| Compound | Space group | Theory | u_rms(Ag) along a at 298 K [angstrom] | rms displacement of Ag along the b axis at 298 K [angstrom] | Root mean square atomic displacement (Ag, ∥ c, 298 K) [angstrom] | u_rms(Sr) along a at 298 K [angstrom] | rms displacement of Sr along the b axis at 298 K [angstrom] | Root mean square atomic displacement (Sr, ∥ c, 298 K) [angstrom] |
|---|---|---|---|---|---|---|---|---|
| AgLaSrTe2Se | Cmcm | r2SCAN+rVV10 | 0.135 | 0.128 | 0.121 | 0.106 | 0.117 | 0.147 |